Task: estimate the r2SCAN result for tetragonal Ca2LaMg in No. 123.
Answer: mean atomic volume 36.1 Å³/atom